First-principles data

According to r2SCAN+rVV10 with HSE06 band edges, a LaCrO3(100)/LaRhO3(100) junction has a valence band lineup (film measured from the substrate) of -0.486 eV and a conduction band lineup (film measured from the substrate) of 1.77 eV.
At the r2SCAN+rVV10 with HSE06 band edges level, a Sb2Te3(0001)/hexagonal MoTe2(0001) junction shows a valence band lineup (film measured from the substrate) of 0.506 eV and a conduction band lineup (film measured from the substrate) of -0.491 eV.
At the r2SCAN+rVV10 with HSE06 band edges level, a KMgF3(110)/ScF3(110) junction, fit 2 shows a valence band lineup (film measured from the substrate) of 0.816 eV and a conduction band lineup (film measured from the substrate) of 1.82 eV.
At the r2SCAN+rVV10 with HSE06 band edges level, a SrF2(111)/KInTe2(110) junction shows a valence band lineup (film measured from the substrate) of -5.53 eV and a conduction band lineup (film measured from the substrate) of 1.93 eV.
At the r2SCAN+rVV10 with HSE06 band edges level, an YNiBi(110)/YPtSb(110) junction, fit 3 shows a valence band lineup (film measured from the substrate) of -0.250 eV and a conduction band lineup (film measured from the substrate) of -0.674 eV.
At the r2SCAN+rVV10 with HSE06 band edges level, a WS2(0001)/t-ZrO2(101) junction shows a valence band lineup (film measured from the substrate) of 2.87 eV and a conduction band lineup (film measured from the substrate) of -1.31 eV.
According to r2SCAN+rVV10 with HSE06 band edges, 4H SiC(0001)A on F-43m BP(111)B has a valence band lineup (film measured from the substrate) of -1.97 eV and a conduction band lineup (film measured from the substrate) of -0.775 eV.
According to r2SCAN+rVV10 with HSE06 band edges, an AlSb(110)/RbTmO2(0001) junction, fit 2 (remark: 4f levels left out) has a valence band lineup (film measured from the substrate) of -0.0852 eV and a conduction band lineup (film measured from the substrate) of -3.65 eV.